Calculated properties

Within r2SCAN+rVV10, anatase TiO2 with 2 La for Ti and 1 W for Ti in 8 formula units (lowest arrangement found, stress-free, space group P1) (remark: not checked against measurements; the anatase cell is probably only metastable; the anatase cell is partly reconstructed; another form of the cell is lower in this method) is found to have a fraction of Ti character at the bottom of the conduction band of 0.43, a fraction of W character at the bottom of the conduction band of 0.40 and a fraction of O character at the bottom of the conduction band of 0.17.